With PBEsol, we obtain for a (100)-oriented surface of LaNi2BiAs (space group P4/nmm) (6.6 Å film) (remark: doubtful: the cells may differ in a second way, such as a distortion that only some of them made, so their differences needn't come from the stated change) a surface energy of 1.03 J/m2.